We ran HSE06 hybrid DFT on a copper-on-hafnium substitution (Cu_Hf) in zircon-type hafnium orthosilicate (substitution level 1/8) and found that its theoretical widest gap in the density of states around EF is 4.580 eV, its theoretical energy gap between occupied and unoccupied states is 0.520 eV, its total spin magnetic moment of the cell is 3 μB and its largest atomic spin magnetic moment is 1.039 μB. In the lab, undoped HfSiO4 (amorphous) shows a band gap of 6.0 eV.